Computed values

VCr2Fe [F-43m] by r2SCAN -> reflectivity (450 nm) 55 %, reflectivity (550 nm) 56 %, reflectivity (633 nm) 54 %, reflectivity (650 nm) 55 %
tetragonal Ga₃Au₄MgBa₂ [P4̄m2, no. 115] by r2SCAN -> reflectivity (450 nm) 61 %, reflectivity (550 nm) 64 %, reflectivity (633 nm) 65 %, reflectivity (650 nm) 64 %
NiAs-type MoN [P6₃/mmc, no. 194] by r2SCAN -> reflectivity (450 nm) 52 %, reflectivity (550 nm) 50 %, reflectivity (633 nm) 53 %, reflectivity (650 nm) 55 %
rhombohedral Cu₇Sr₂ [R3̄m, no. 166] by r2SCAN -> reflectivity (450 nm) 54 %, reflectivity (550 nm) 57 %, reflectivity (633 nm) 69 %, reflectivity (650 nm) 71 %
hexagonal SnTiScN [P6₃mc, no. 186] by r2SCAN -> reflectivity (450 nm) 49 %, reflectivity (550 nm) 49 %, reflectivity (633 nm) 52 %, reflectivity (650 nm) 53 %
cubic In₂Au [Fm3̄m, no. 225] by r2SCAN -> reflectivity (450 nm) 81 %, reflectivity (550 nm) 74 %, reflectivity (633 nm) 63 %, reflectivity (650 nm) 60 %
hexagonal Fe₃BaGe₂ [P6₃/mmc, no. 194] by r2SCAN -> reflectivity (450 nm) 41 %, reflectivity (550 nm) 46 %, reflectivity (633 nm) 51 %, reflectivity (650 nm) 51 %
Mg2ZrPd [F-43m] by r2SCAN -> reflectivity (450 nm) 47 %, reflectivity (550 nm) 58 %, reflectivity (633 nm) 57 %, reflectivity (650 nm) 55 %